Within HSE06-D3(BJ)//r²SCAN+rVV10, the reaction AsH3(g) → AsH2* + H* (dissociative adsorption) at the two atoms of one dimer (bare Si and bare Si) on clean Si(001)-2×1 with one As atom at the nearest top-layer site of the same type, not bonded to the site (2.36 nm² slab cell) (remark: not checked against measurements; the adsorbed state is at another site) is found to have an adsorption energy of the reactant before it reacts (negative values mean binding) of -1.22 eV.
monolayer puckered SnSe (free-standing) containing Zn_Sn was studied in hybrid DFT (HSE06) (remark: the defect holds the carrier little better than the perfect sheet does; one charge is never the lowest in HSE06 (negative U); such values missed their lab check), where its trap level Et − Ev (0/-) equals 1.67 eV, its trap depth Ec − Et (0/-) equals -0.07 eV and its position of the 0/-1 defect transition level relative to E_vac equals -3.10 eV.
Within r²SCAN+rVV10, ethanethiol adsorbed on clean Co(0001) (coverage 1.19 per nm², reacted: split into C2H5S (on Co) and H (on Co), 1 S-H bond opened) (remark: this method missed its lab check; other products may be lower) is found to have a reactive adsorption energy from the gas (negative if exothermic) of -2.49 eV.
A Zn atom (neighbours O at 1.94, 2.00, 2.01 and 2.16 Å; H at 1.69 Å; nearest metal Zn at 2.90 Å; 1.69 Å from the defect) at interstitial H (charge 0; as H on metal; nearest metals Zn at 1.7 Å, Ga at 2.1 Å, Zn at 2.8 Å, Ga at 3.2 Å and In at 3.4 Å) in a-InGaZnO4 (cooling rate 3 K/ps) was studied in DFT (r2SCAN) (remark: a learned potential made the glass; the isotropic part lacks core polarization; this form is never the stable one in HSE06), where its A_iso(⁶⁷Zn) equals -12.7 MHz, its principal ⁶⁷Zn hyperfine coupling constant of smallest magnitude equals 8.7 MHz, its ⁶⁷Zn hyperfine principal value (intermediate in magnitude) equals -14.5 MHz and its principal ⁶⁷Zn HFCC (largest in magnitude) equals -32.3 MHz.
The reaction O-Hf(MeCp)2(OMe)* + H2O + H2O → O-Hf(MeCp)2(OH)* + MeOH + H2O (co-reactant's ligand exchange; following O-H* + Hf(MeCp)2Me(OMe) → O-Hf(MeCp)2(OMe)* + CH4; the grafted Hf is bonded to one O of the surface) on α-cristobalite SiO2(101) with 4.9 single silanols per nm² (1.63 nm² cell) was studied in HSE06-D3(BJ)//r²SCAN+rVV10 (remark: not checked against measurements), where its ΔE_coads, both molecules before reaction, negative means bound equals -1.19 eV, its net reaction energy including product desorption, from separated reactants to separated products equals 0.31 eV, its reaction energy for the lowest-energy site found, between separated reactants and separated products equals -0.09 eV, its energy change from separated reactants to products still adsorbed on the surface equals -0.39 eV and its total E_des of the two product gases equals 0.70 eV.
the first intermediate in the aqueous cleavage of the Si-N bond of Si(NH2)2(OH)-NHSiH3 (a cluster model of silicon nitride) by H3PO4 with H3O⁺ (3 further explicit waters, etchant at 1 mol/L, its parts already together, associative path; at this point: adduct) was studied in B3LYP-D4/C-PCM, where its Si(central)–N(leaving) bond length equals 1.716 Å.
the gas-phase dissociative ionization e⁻ + ReF6 → ReF5 + F⁺ + 2 e⁻ was studied in r²SCAN-D4//ωB97X-D3(BJ) (remark: not checked against measurements), where its minimum energy thermochemically required for the reaction at 0 K equals 21.98 eV.
Within RPBE + transition-state theory with a kT/h prefactor, a Si dangling bond (backed by two Ge and one O) near the interface of HfO2/SiO2 on Si0.75Ge0.25(001) strained to Si (0.4 Å into the Si0.75Ge0.25 from interface 4, the lower (001) face of Si0.75Ge0.25 against SiO2, total charge 0, reaction: Si-H + NH3 → Si-NH2 + H2) (remark: one path at one site in one model; not checked against measurements) is found to have a log10 of the ZPE-corrected forward rate constant in s⁻¹ at 125 °C of -17.0 and a log10 of the ZPE-corrected forward rate constant in s⁻¹ at 400 °C of -4.5.
Within CCSD(T)//ωB97X-D3(BJ), the F⁻ + MoS⁺ ion-pair channel of gas-phase MoSF under electron impact (remark: not checked against measurements; some of this molecule's thresholds have a large triples correction; spin-contaminated) is found to have a minimum energy thermochemically required for the reaction at 0 K of 9.63 eV.
Within r²SCAN-D4//PBE0-D3(BJ), the gas-phase reaction SeH(OEt) → Se + EtOH (remark: not checked against measurements) is found to have an enthalpy change of the reaction at 298 K of 104.8 kJ/mol.
La-doped tetragonal (P42/nmc) ZrO2 with La on 6.25% of cation sites and compensating vacancies on 1.56% of O sites (σ = 0, single SQS configuration, Zr30La2O63) was studied in r²SCAN+rVV10 (remark: not checked against measurements), where its pseudocubic short-axis length equals 5.120 Å, its median of the three pseudocubic lattice parameters equals 5.122 Å and its largest pseudocubic lattice parameter equals 5.221 Å.
A freestanding 1.7-nm-diameter nanowire oriented along the [100] direction of wolfram (W) (space group Im-3m, cubic) (45 atoms in one repeat length) was studied in DFT (r2SCAN), where its fraction of bulk bonds broken in the ideal cut (bond cutoff 3.3 Å) equals 16 % and its proportion of under-coordinated atoms in the unrelaxed, as-cut geometry equals 53 %.
Within RPBE-D3//r²SCAN+rVV10, GaMe3 adsorbed on bare α-Al2O3(0001) (associative (non-dissociative) adsorption at 0.73 nm⁻²) (remark: not checked against measurements; at best metastable, as a reacted form is lower in r2SCAN+rVV10) is found to have an electronic adsorption energy ΔE_ads, exothermic negative of -1.41 eV.
Within r²SCAN ΔSCF on r²SCAN+rVV10 geometries, a surface Ru atom (bonded to 9 Ru, and to I of the adsorbate; 1.2 Å below the adsorbate-free surface's top heavy atom) beside intact adsorbed SiH2I2 on Ru(0001), with a quarter layer of O in hcp hollows (2×2) (coverage 0.99 per nm²) (remark: its lab check passed, but had no case like this; at best metastable, as a reacted form is lower) is found to have a Ru 3d5/2 core-level binding energy (CLBE, Fermi-level reference, aligned to one measured peak) of 279.59 eV, a Ru 3d5/2 core-level shift with respect to the substrate line of -0.40 eV, a Ru 3d5/2 BE shift from the substrate line (initial-state part only) of -0.39 eV and a Ru 3d5/2 XPS shift due to final-state effects, measured from the substrate's own peak of -0.01 eV.
the reaction 3/2 Al(C2H5)3(g) + 1/2 [RhCl(CO)2]2(g) → RhAl(s) + 1/2 Al(C2H5)Cl2(g) + 2 C2H4(g) + 2 C2H6(g) + 2 CO(g) was studied in ωB97M(2) with measured sublimation enthalpies and rev-vdW-DF2's formation energy of the solid (remark: the same calculation in ωB97M-V missed its lab check), where its ΔH_rxn(298 K) equals -1.85 eV.
Within r²SCAN+rVV10//rev-vdW-DF2, the reaction MoH(Cp)* → Mo(Cp)* + H* on Mo(321) (remark: the same calculation in rev-vdW-DF2 missed its lab check) is found to have a forward activation barrier from the adsorbed reactant of 0.18 eV.
A B atom occupying an O lattice site (B_O) in wurtzite beryllium monoxide was studied in DD-RSH-CAM (remark: this charge state isn't settled), where its minimum B–O interatomic distance in charge state +5 equals 1.44 Å, its off-centre displacement of the B atom at charge +5 equals 2.57 Å, its minimum B–O interatomic distance in charge state +3 equals 1.44 Å, its off-centre displacement of the B atom at charge +3 equals 1.06 Å, its minimum B–Be interatomic distance in charge state 0 equals 1.86 Å and its off-centre displacement of the B atom at charge 0 equals 0.01 Å.
The reaction Hf(NMe2)4 → C8H23HfN4* + H* (by C-H scission; Hf(NMe2)4 = tetrakis(dimethylamido)hafnium) at a full inhibitor layer of 3-hexyne (bound by hexyne → C6H9* + H*; 2.6 per nm²) on bare C54-TiSi2(001) (1.57 nm² cell, gas at 10 Pa) was studied in transition-state theory on r²SCAN+rVV10 (remark: not checked against measurements; a product has no bond to the surface, and might desorb; the slab has a lower form; with estimated vibrations), where its log10(k_rev/s⁻¹) at 250 °C equals 7.3.
Na single atom on suspended monolayer h-BN containing a four-atom vacancy cluster (B + 3 nearest neighbours) (adsorbed state, relaxed) was studied in r²SCAN+rVV10 (remark: this method missed its lab check), where its magnitude of z relative to the sheet midplane equals 1.33 Å.
an interstitial O2 molecule in a-InGaO with In:Ga = 1:1 (at a void-edge site hosting molecular O2 (S = 1) at q = 0, neither O coordinated to a metal, EF = EC, O2 gas reference) was studied in DD-PBE0 (remark: a learned potential made the glass; not checked against measurements, and a related check on crystals missed; without dispersion; one site in one model), where its charged-state formation energy (q = 0) equals 0.79 eV, its charged-state formation energy (q = -1) equals -0.11 eV and its charged-state formation energy (q = -2) equals -0.85 eV.
Within PBEsol + Boltzmann transport, single Si adsorbate per surface cell on the (110) surface of CsCl-type NiAl (lateral cell area of 93 Å²) (remark: the same calculation in r2SCAN missed its lab check on pure metals) is found to have a 1 - p (0 for a specular surface) of 0.535, a thickness-normalized surface resistivity contribution, Δρ·t per surface, thick film, current-direction average of 7.36 μΩ cm nm, a thickness-normalized surface resistivity contribution, Δρ·t per surface, thick film, [001] current direction of 5.42 μΩ cm nm, a thickness-normalized surface resistivity contribution, Δρ·t per surface, thick film, [1-10] current direction of 9.30 μΩ cm nm, a diffuse scattering cross section per defect of 31.8 Å² and a Δ(ρd) at 1 defect/nm², relative to the clean surface of 4.37 μΩ cm nm.
Within r²SCAN+rVV10, an O atom (in C13H17HfO; bonded to C and Hf, and to Hf of the surface) of the adsorbed product of the step O-H* + Hf(MeCp)2Me(OMe) → O-Hf(MeCp)2(OMe)* + CH4 on hydroxylated monoclinic HfO2(-111) surface (2.3 terminal OH/nm², 2.3 bridging OH/nm²) (0.76 nm⁻² coverage) (remark: the product may have lower forms) is found to have a bonded O–C distance of 1.44 Å, a bonded O–Hf distance of 2.11 Å, an O–Hf bond length to the surface of 2.24 Å and a height above the topmost non-hydrogen atom of the adsorbate-free surface of 0.6 Å.
Within rev-vdW-DF2, SiHOH* on mixed Ru/Si-terminated RuSi(110) (CsCl structure) (remark: this method missed its lab check) is found to have a formation energy taking H2O(g), SiH4(g) and H2(g) as reference states of -1.71 eV.
A surface Ir atom (bonded to 9 Ir, and to N of the adsorbate; 0.2 Å above the adsorbate-free surface's top heavy atom) beside intact adsorbed NF3 on bare Ir(111) (coverage 0.98 per nm²) was studied in RPBE ΔSCF on r²SCAN+rVV10 geometries (remark: its lab check passed, but had no case like this; at best metastable, as a reacted form is lower), where its Ir 4f7/2 core-level binding energy (CLBE, Fermi-level reference, aligned to one measured peak) equals 60.77 eV and its Ir 4f7/2 core-level shift with respect to the substrate line equals -0.04 eV.
A surface Ti atom (bonded to 5 N, and to Si of the adsorbate; level with the adsorbate-free surface's top heavy atom) beside intact adsorbed SiH2I2 on clean TiN(100) (0.86 nm⁻² coverage) was studied in PBEsol ΔSCF on r²SCAN+rVV10 geometries (remark: its lab check passed, but had no case like this; partly dissociated, with a bond stretched by over 18%; its calibration, in a metal, may not carry over), where its Ti 2p3/2 core-level binding energy (CLBE, Fermi-level reference, aligned to one measured peak) equals 454.80 eV.
Within ωB97M-V/C-PCM//B3LYP-D4, the aqueous cleavage of the Si-H bond of SiH(GeH3)F-H (a cluster model of SiGe) by HF2⁻ (3 further explicit waters, etchant at 1 mol/L, associative path) (remark: this method missed its lab check) is found to have a ΔG(separated reactants → reactant complex) at 25 °C of 30.3 kJ/mol, a ΔG(INT) vs. separated reactants (adduct, 25 °C) of 4.0 kJ/mol, a relative Gibbs energy of TS2 (Si-H cleavage and H transfer, 25 °C, separated reactants = 0) of 62.0 kJ/mol and a ΔGPC relative to isolated reactants (T = 25 °C) of -99.3 kJ/mol.
The band of the Ge-H stretch of GeH bonded to three Ge (2 modes per cell) at the reacting site after the step SiH2Cl2(g) → SiHCl2* + H* (at two bonded surface atoms (bare Ge and bare Ge)) on H-terminated Ge(110) (apart from the reaction site) (lateral cell size 1.4 nm²) was studied in DFT-PBEsol (remark: the product may have lower forms), where its intensity-weighted average harmonic wavenumber equals 1999 1/cm.
an O vacancy near the interface of Si4O5N2 on Si(001) (1.5 Å into the amorphous Si4O5N2 from interface 1, at a site bonded to 2 Si) was studied in DFT (r2SCAN) (remark: one site in one model; shallow levels aren't counted), where its thermodynamically stable charge state across the entire band gap of Si equals 0.00 e.
Within transition-state theory on r²SCAN-D4//PBE0-D3(BJ) with Lindemann falloff, the gas-phase reaction CF2CCHC(CF2)OH → CF2CCCCF2 + H2O (remark: the same calculation in ωB97M-V missed its lab check on main-group rates) is found to have a base-10 logarithm of the reaction rate constant in s⁻¹ at 300 °C in N2 at 100 Pa of -16.1.
an isolated pair of neutral Tc and La atoms (lowest electronic state found, classical scattering by the repulsive part of the potential, Tc striking La at rest, by laboratory energy) was studied in scalar-relativistic r²SCAN (remark: not checked against measurements), where its cross-section for nuclear stopping at an energy of 170 eV equals 413 eV Å², its cross-section for nuclear stopping at an energy of 511 eV equals 845 eV Å², its cross-section for nuclear stopping at an energy of 1705 eV equals 1620 eV Å² and its cross-section for nuclear stopping at an energy of 5115 eV equals 2640 eV Å².
a 4-atom Cu cluster on Si(100)-(2×1), with one OH and one H on each dimer, and every OH on the same side of the row (lowest form found, unreacted with the surface) was studied in DFT-PBEsol (remark: the same calculation in r2SCAN+rVV10 missed its lab check; an atom lies within the surface; may include a change of the surface itself; includes the cost of raising sunken adatoms to the surface; rests on an intact structure that is metastable against reacting with the surface), where its binding energy per atom relative to isolated adatoms (positive = bound) equals 0.34 eV and its single-atom removal energy, referenced to an isolated adatom on the surface equals 0.70 eV.
A Li interstitial defect (Li_i) in B-niobia (chemical potentials referenced to the elemental phases) was studied in hybrid DFT (HSE06) (remark: a lower state may be missing; not checked against measurements), where its ΔHf (EF = E_VBM + Eg/2) equals -3.55 eV, its favored charge state for the Fermi level at the gap center equals 1 e, its formation energy at the VBM for charge state +1 equals -5.63 eV and its formation energy at the VBM for charge state 0 equals -1.60 eV.